Compound; Symmetry; System; Theory; a-axis lattice constant [angstrom]; Lattice parameter c [angstrom]; avg. dopant–NN distance (6 neighbors) [angstrom]; Change in average atomic volume [%]
Li2AgTlCl6; R3; Ge substituting for Tl, 1 in 4; HSE06; 6.560; 18.01; 2.478; -1.159